r2SCAN+rVV10 run on GaN(10-10) with one NH2 on each top Ga and one H on each top N, after 1.0 NH2 per nm² are replaced by F, 0.99 nm² supercell (remark: from a provisional projection) finished: mean ICOHP of the intact back bonds to N before the modification (surface Ga bonded to 1 F of the added atoms) = -5.46 eV, mean ICOHP of the intact back bonds to N after the modification (surface Ga bonded to 1 F of the added atoms) = -5.80 eV
r2SCAN+rVV10 run on initially clean cubic TaN(100) with 5.2 nm⁻² of N replaced, each by 2 O, 0.77 nm² supercell (remark: a rebuilt layer, which a real surface needn't reach; from a provisional projection; the slab may be too thin; the starting surface has a lower form) finished: mean ICOHP of the intact back bonds to N before the modification (surface Ta bonded to 2 O of the added atoms) = -3.92 eV, mean ICOHP of the intact back bonds to N after the modification (surface Ta bonded to 2 O of the added atoms) = -4.68 eV
r2SCAN+rVV10 run on NbN(100), bare before modification, with each of 1.3 N per nm² replaced by 3 F, 0.78 nm² supercell (remark: from a provisional projection) finished: mean ICOHP of the intact back bonds to N before the modification (surface Nb bonded to 1 F of the added atoms) = -3.76 eV, mean ICOHP of the intact back bonds to N after the modification (surface Nb bonded to 1 F of the added atoms) = -3.33 eV